DFT results

Task: estimate the r²SCAN+rVV10 result for Ta2Se (space group P4/nmm).
Answer: states at Fermi level with spin-orbit coupling 0.61 per eV per atom

Q: What does DFT (r2SCAN) give for SrZnOS (space group Cmc2_1)?
A: The isochoric specific heat at 298 K is 0.438 J/(g K).

Task: estimate the DFT (r2SCAN) result for Mg3CrN4 (space group Pmn2_1).
Answer: energy above hull 0.0 meV/atom, cohesive energy 4.35 eV/atom and density 3.14 g/cm³

Q: What does r²SCAN+rVV10 give for Sr4OI6 (space group P6_3mc) (absolute temperature 300 K)?
A: The median free path (heat carriers) is 16 nm, the median speed (heat carriers) is 1.5 km/s and the median lifetime (heat carriers) is 8.1 ps.